DFT results

## TiN(100) (clean surface), full inhibitor layer of diethyl disulfide (bound by Et2S2 → 2 C2H5S*), 1.78 nm² slab cell, inhibitor loading 2.8 molecules/nm²
optB88-vdW//r2SCAN+rVV10 results
remark: r2SCAN+rVV10 missed its lab check on layers' densities and losses; its electronic state is in doubt
mean reaction energy per molecule: -2.70 eV
reaction energy of putting back the most weakly held molecule: -2.45 eV

## Mo (110), bare, reaction MoCl5 → MoCl4* + Cl* at a full inhibitor layer of diethyl disulfide (bound by Et2S2 → 2 C2H5S*; 2.6 per nm²), A = 1.54 nm², P = 10 Pa
transition-state theory on optB88-vdW//r2SCAN+rVV10 results
remark: not checked against measurements; an upper limit; the adsorbed precursor is ionized, so this holds only at about one per cell; the inhibitors move aside, over an unknown barrier; with estimated vibrations
log10 of the net rate per site in s⁻¹, ignoring competing reactions (250 °C): 4.1
log10 of the net rate per site in s⁻¹, ignoring competing reactions (400 °C): 4.1
log10 of the net rate per site in s⁻¹, ignoring competing reactions (550 °C): 4.0

## 1H-MoTe<sub>2</sub> monolayer, free-standing, with one top-side Te point vacancy and one Au atom
RPBE on r2SCAN+rVV10 geometries results
remark: not checked against measurements; from below, a trap on the path costs more to leave
barrier to pass through the sheet from where it lands (from above): 3.66 eV
barrier to pass through the sheet from where it lands (from below): 1.79 eV

## tetragonal LiRuSn<sub>4</sub> in I4/mcm, r2SCAN-relaxed structure
r2SCAN + SOC results
product ρλ of resistivity and mean free path (constant mean free path, along a): 30.3 ×10⁻¹⁶ Ω m²
product ρλ of resistivity and mean free path (constant mean free path, along c): 13.5 ×10⁻¹⁶ Ω m²
product ρλ of resistivity and mean free path (constant mean free path, from the conductivity's mean over directions): 21.4 ×10⁻¹⁶ Ω m²

## low-density a-InGaZnO<sub>4</sub> model with ρ = 5.24 g·cm⁻³, Ga atom (bonded to 4 O at 1.83 to 1.92 Å), quenched structure 6, no defects
HSE06 on r2SCAN geometries results
remark: such values missed their lab check; a learned potential made the glass; the sign means little, as η is near 1
quadrupole coupling C_Q of ⁷¹Ga: 13.7 MHz

## gaseous Fe(C2Me2)(CO)3⁻, doublet, anion of: (2-butyne)tricarbonyliron
ωB97X-D3(BJ) results
shortest Fe-C distance (center to ligand): 1.774 Å
longest Fe-C distance (center to ligand): 1.942 Å
smallest C-Fe-C angle: 100 degrees
largest C-Fe-C angle: 107 degrees
smallest C-Fe-C2Me2 angle: 110 degrees
largest C-Fe-C2Me2 angle: 118 degrees

## tetragonal TaP in I4<sub>1</sub>md, freestanding NW (wire axis ∥ [100], D = 0.6 nm), Ta<sub>3</sub>P<sub>3</sub> per period, 6 atoms in total
PBEsol + non-self-consistent spin-orbit coupling on rescaled r2SCAN geometries results
density of states at the Fermi level: 0.558 states/(eV atom)

## Ir(111) with adsorbed C<sub>2</sub>H<sub>2</sub>
detailed balance with unit sticking on RPBE//rev-vdW-DF2 results
remark: the same calculation in rev-vdW-DF2 missed its lab check on binding energies
log10 of the desorption rate constant in s⁻¹ (200 °C): -6.8
log10 of the desorption rate constant in s⁻¹ (300 °C): -2.6
log10 of the desorption rate constant in s⁻¹ (400 °C): 0.3

## β-Ga2O3 in C2/m, C on O's site, threefold (two tetrahedral Ga neighbors) O site, charge +4, C relaxed off the site, like an interstitial beside a vacancy
HSE06 hybrid DFT results
distance from C to O (the nearest O among the neighbors of C and of its starting site): 1.25 Å
distance from C to O (the 2nd nearest O among the neighbors of C and of its starting site): 1.34 Å
distance from C to Ga (the nearest Ga among the neighbors of C and of its starting site): 2.07 Å
distance from C to Ga (the 2nd nearest Ga among the neighbors of C and of its starting site): 2.64 Å
distance from C to Ga (the 3rd nearest Ga among the neighbors of C and of its starting site): 3.71 Å

## tetragonal CuAl<sub>2</sub> in I4/mcm, substitutional In impurity at the Cu site (InCu)
PBEsol on r2SCAN geometries results
remark: not checked against measurements
solution energy (against bulk In and bulk Cu): 1.90 eV

## single Sb_Si defect 1.9 Å beneath the Si-terminated PtSi(011) surface, b < a < c setting
rev-vdW-DF2 results
remark: this method missed its lab check on pure metals; run without spin, though it may be magnetic; metastable, as the impurity lies lower away from the site
substitution energy (Sb taken from gaseous SbH3 minus 3/2 H2, Si returned to solid Si): -0.14 eV
segregation energy (from the like site 5.1 Å deep, negative if this site is favored): -0.22 eV

## a-InGaZnO (In:Ga:Zn = 1:1:4), Zn atom (bonded to 4 O; 3.58 Å from the defect) at an O vacancy holding one H (charge -1; as H on metal; the missing O was bonded to 1 Ga and 2 Zn; nearest metals Ga at 1.9 Å, Zn at 2.0 Å, Zn at 2.5 Å, Zn at 3.5 Å and Zn at 3.6 Å)
r2SCAN meta-GGA results
remark: not checked against measurements; a learned potential made the glass; metals trap two of the electrons, and in HSE06 such forms are almost never as stable as charge +1; includes a lasting rearrangement of the glass; without the cell's charged background, about 0.2 eV higher per unit of positive charge; with the core hole its sign may differ
initial-state Zn 1s binding-energy shift (relative to its element's mean in the defect-free film): -0.48 eV
initial-state Zn 1s binding-energy shift (relative to the same atom without the defect): 0.04 eV

## Co (0001), bare, reaction MoCl5 → MoCl4* + Cl*, A = 0.84 nm², P = 10 Pa
transition-state theory on r2SCAN+rVV10 results
remark: this method missed its lab check on sticking probabilities; an upper limit; no saddle was found; the adsorbed molecule has a nearly broken bond
log10 of the net rate per site in s⁻¹, ignoring competing reactions (150 °C): 4.2
log10 of the net rate per site in s⁻¹, ignoring competing reactions (250 °C): 4.1
log10 of the net rate per site in s⁻¹, ignoring competing reactions (350 °C): 4.1
log10 of the net rate per site in s⁻¹, ignoring competing reactions (450 °C): 4.1

## formation of Si(CH<sub>3</sub>)(ONH<sub>2</sub>)(OSiH<sub>3</sub>)<sub>2</sub> and SiH<sub>3</sub>(OH) from Si(CH<sub>3</sub>)(OSiH<sub>3</sub>)<sub>3</sub> and NH<sub>2</sub>OH in aqueous solution, 1 M undissociated species in pure water, implicit solvent only
DLPNO-CCSD(T)/CBS//B3LYP-D4 plus ωB97M-V/SMD solvation results
remark: checked against only a few measurements
Gibbs energy of reaction at 25 °C: 16.9 kJ/mol

## clean (001)-oriented C54 TiSi<sub>2</sub> surface, surface Ti atom (bonded to 8 Si, and to I of the adsorbate; 0.1 Å above the adsorbate-free surface's top heavy atom; one of 2 alike) beside reacted SiH2I2 (split into SiH2 (on Si and Ti) and 2 × I (on Ti)), adsorbate coverage of 0.64 per nm²
PBEsol ΔSCF on r2SCAN+rVV10 geometries results
remark: its lab check passed, but had no case like this; the thin slab distorts; the surface is metastable, as it has a lower form; its calibration, in a metal, may not carry over; other products may be lower
core-level Ti 2p3/2 binding energy (from the Fermi level, calibrated to one measured line): 454.01 eV

## (001)-stacked superlattice of perovskite-structured SrTiO<sub>3</sub> and SrHfO<sub>3</sub>, 1 and 1 cation planes in turn, stress-free, space group Pc, pseudocubic axes a ≤ b
r2SCAN+rVV10 results
remark: not checked against measurements; its symmetry isn't settled
lattice constant a: 3.987 Å
lattice constant b: 3.987 Å
lattice constant c: 4.002 Å
volume per formula unit: 63.62 Å³
mean bond angle at the anions that join octahedra: 164.6 degrees
largest deviation of a cell angle from 90°: 0.1 degrees

## H interstitial in amorphous In-Ga-O (In:Ga = 1:1), sample #7, 180 atoms
DD-PBE0 + transition-state theory with r2SCAN prefactors results
remark: a learned potential made the glass; the activation energy is too high, to judge by measurements
activation energy of the defect's diffusivity (charge +1, 100 to 400 °C): 1.68 eV
log10 of the diffusivity's Arrhenius prefactor in cm²/s (charge +1, 100 to 400 °C): -0.9

## overlayer of CN on Si-terminated TaSi<sub>2</sub>(10-12), slab cell with a surface area of 1.53 nm²
optB88-vdW//rev-vdW-DF2 results
remark: not checked against measurements; the surface itself rearranges; at best metastable in rev-vdW-DF2
mean formation energy per adsorbate (9.2 per nm², against CH4(g), NH3(g) and H2(g)): 2.29 eV

## Si vacancy (V_Si) near the interface of a coherent Si<sub>0.75</sub>Ge<sub>0.25</sub> film on Si(001), 2.0 Å into Si from interface 1, 4-fold Si-coordinated site
HSE06 hybrid DFT results
remark: one site in one model
net spin moment (charge state +2): 0.00 μB
shortest distance across the vacancy, Si-Si (charge state +2): 3.75 Å

## RhAl in Pm-3m, 0.2 at.% excess Al
RPBE + transition-state theory with r2SCAN vibrations results
remark: the same calculation in r2SCAN missed its lab check on diffusion in compounds; a lower path may exist
Arrhenius activation energy at 300 °C of the net-transport (not tracer) diffusivity of Rh: 3.16 eV
log10 of the net-transport (not tracer) diffusivity of Rh in cm²/s at 100 °C: -44.9
log10 of the net-transport (not tracer) diffusivity of Rh in cm²/s at 300 °C: -30.0
log10 of the net-transport (not tracer) diffusivity of Rh in cm²/s at 400 °C: -25.9

## Co located at the Σ5 (001) twist grain boundary of fcc Cu, solute coverage of one atom per 0.64 nm²
r2SCAN meta-GGA results
remark: this method missed its lab check
segregation energy from a substitutional site in bulk Cu (negative if bound) (most stable site): -0.07 eV

## beta-Si<sub>3</sub>N<sub>4</sub>, substitutional Mg impurity at the Si site (MgSi), charge q = 0, 2S = 2, n<sub>def</sub> = 1×10²⁰ cm⁻³
r2SCAN + T-matrix and Boltzmann transport results
remark: this method missed its lab check; leaves out scattering by the defect's spin or reorientation; this method makes the pure crystal's conductivity far too high; the force constants are rough; sensitive to a small gap between the defect's levels
lattice thermal conductivity at 300 K (perpendicular to c): 61.0 W/(m K)
lattice thermal conductivity at 300 K (along c): 109 W/(m K)

## a-TiO<sub>2</sub> with an OH site density of 4.1 sites/nm², HfCl4 adsorbed on a full inhibitor layer of trimethoxy(propyl)silane (bound by Si(nPr)(OMe)3 + H* → SiC5H13O2* + CH4O; 2.0 per nm²), in-plane cell area 1.46 nm²
r2SCAN+rVV10 results
remark: not checked against measurements; it binds more strongly between the inhibitors; one patch of a glass that a learned potential made
molecular adsorption energy (negative if bound): -1.51 eV

## ZnMe2 adsorbed on hydroxylated α-Al2O3(0001), with 15.3 bridging OH per nm², coverage 0.73 per nm², intact
r2SCAN+rVV10 results
remark: not checked against measurements
adsorption energy (negative if bound): -0.78 eV

## hcp Ru in P6<sub>3</sub>/mmc, substitutional Rh impurity (RhRu)
DFT (PBEsol) results
remark: this method missed its lab check
change in formation energy at a hydrostatic volume change of -1.5%: 3 meV
change in formation energy at a hydrostatic volume change of +1.5%: -4 meV
change in formation energy at -2% biaxial strain in the (001) plane: -4 meV
change in formation energy at +2% biaxial strain in the (001) plane: -4 meV
change in formation energy at -1% strain under uniaxial stress along [100]: 0 meV
change in formation energy at +1% strain under uniaxial stress along [100]: 0 meV

## a-InGaZnO (In:Ga:Zn = 4:1:1), In atom (bonded to 6 O at 2.11 to 2.47 Å), quenched structure 1, no defects
LAK on r2SCAN geometries results
remark: such values missed their lab check, which had only other elements; a learned potential made the glass
quadrupole coupling C_Q of ¹¹⁵In: -180 MHz

## CoSi in P213, interstitial F, under 1 bar of F2, if no compound forms
RPBE on rescaled r2SCAN geometries results
remark: not checked against measurements
log10 of the solubility in F atoms per host atom (100 °C): -44.6
log10 of the solubility in F atoms per host atom (400 °C): -26.6
log10 of the solubility in F atoms per host atom (800 °C): -18.3

## Al(110) + 4.4 Br/nm² (adsorbed on the bare surface), reaction Br(g) → Br(surface), 0.90 nm² slab cell
r2SCAN+rVV10 results
remark: this method missed its lab check
mean reaction energy (from zero up to this coverage): -3.35 eV

## gas-phase reaction TiMe(OMe)3 → Ti(OMe)3 + Me
CCSD(T)//PBE0-D3(BJ) results
bond dissociation enthalpy at 298 K: 242.9 kJ/mol

## rock salt AlN with Er on 4.17% of the cation sites, stress-free, one quasi-random Al46Er2N48 cell
r2SCAN+rVV10 results
remark: this method missed its lab check
energy relative to the wurtzite phase: 328.7 meV per formula unit

## AbA-CaC-stacked bilayer of Janus H-MoSTe (Te-Mo-S, bottom to top) on WSe<sub>2</sub>, atomic planes listed from the bottom, A/B/C for anions, layers strained to share one in-plane unit cell
r2SCAN+rVV10 results
remark: not checked against measurements
energy relative to AbA BcB stacking: -5.38 meV per unit cell
interlayer spacing between the facing atomic planes: 3.480 Å
electrostatic potential step (vacuum above minus below): -1419.0 mV
interlayer shear mode of rigid layers: 14.8 cm-1
interlayer breathing mode of rigid layers: 25.8 cm-1
electron transfer from the lower layer to the upper: -3.92 ×10¹² cm⁻²

## C at the coincidence boundary between Ru (0001) and 3C-SiC (111) terminated by Si, most energetically favourable site, 1 impurity atom per 0.76 nm², cell matching 4:3, misorientation 30°, strain on SiC 1.4%/1.4%
r2SCAN meta-GGA results
remark: an idealized interface, with no sites tried inside the SiC
shortest C-Ru distance from the solute: 1.95 Å
Bader charge of the C solute: -0.87 e
Voronoi volume of the C solute: 8.4 Å³